Calculated properties

HSE06 run on Y6AsP4Bi [C2/m] finished: average DOS within approximately ±0.4 eV of the Fermi level = 0.080 states/eV per atom
r2SCAN run on CoFeB₂ [P2₁/m], ordered, space group P21/m, 60% unlike pairs finished: average DOS within approximately ±0.4 eV of the Fermi level = 0.486 states/eV per atom, spin polarization near the Fermi level = -25.63 %, max. atomic spin moment ms = 1.202 μB
rVV10 run on C₁₀H₈Br₂F₂Sb₂Ni [P1̄], lattice fixed to that of C₁₀H₈Br₂F₂Sb₂Pt finished: average DOS within approximately ±0.4 eV of the Fermi level = 0.159 states/eV per atom, spin polarization near the Fermi level = -8.26 %, max. atomic spin moment ms = 0.522 μB
HLE17 run on MoVSi [Pnma], lattice fixed to that of HfMoSi finished: average DOS within approximately ±0.4 eV of the Fermi level = 1.016 states/eV per atom
PBEsol run on WMo4Si3 [I4/mcm], +2.25% shear strain between [100] and [001] finished: average DOS within approximately ±0.4 eV of the Fermi level = 0.658 states/eV per atom, E_strained − E_unstrained = 2.443 meV/atom, shearing stress (τ) = 2.472 GPa
r2SCAN run on ordered Ta₀.₅Nb₀.₅B₂ [P6/mmm] (remark: doubtful) finished: average DOS within approximately ±0.4 eV of the Fermi level = 0.305 states/eV per atom
r2SCAN run on RuScZr [Pmmm] finished: average DOS within approximately ±0.4 eV of the Fermi level = 0.769 states/eV per atom
PBEsol run on Sn₂InFe₃ [P6/mmm] finished: average DOS within approximately ±0.4 eV of the Fermi level = 0.603 states/eV per atom, max. atomic spin moment ms = 1.875 μB
r²SCAN+D3(BJ) run on TaZrHfTiSe₈ [Cm], 4 GPa finished: average DOS within approximately ±0.4 eV of the Fermi level = 0.317 states/eV per atom
optB88-vdW run on CrMo₂WC₄ [Imm2], ordered, space group Imm2, 67% unlike pairs finished: average DOS within approximately ±0.4 eV of the Fermi level = 0.269 states/eV per atom
BEEF-vdW run on Sc₄AsTeSeS [P2/m] finished: average DOS within approximately ±0.4 eV of the Fermi level = 0.513 states/eV per atom
PBEsol run on CoTe (cobalt(II) telluride) [I4̄m2] finished: average DOS within approximately ±0.4 eV of the Fermi level = 1.148 states/eV per atom
SCAN+rVV10 run on TiNb3Co8Al4 [Pm-3m] finished: average DOS within approximately ±0.4 eV of the Fermi level = 0.311 states/eV per atom, spin polarization near the Fermi level = 89.32 %, max. atomic spin moment ms = 1.095 μB
LAK run on SnHf₃Se₇Te [P3m1], (0001) biaxial strain, ε = +1.6% (remark: doubtful: the average over energy may be far from the value at the Fermi level itself, and can even change the other way) finished: average DOS within approximately ±0.4 eV of the Fermi level = 0.131 states/eV per atom
r2SCAN run on Ti₂P [Pnma] finished: average DOS within approximately ±0.4 eV of the Fermi level = 0.745 states/eV per atom
PBEsol run on Ni₃CdO₄ [Pm3̄n] finished: average DOS within approximately ±0.4 eV of the Fermi level = 0.410 states/eV per atom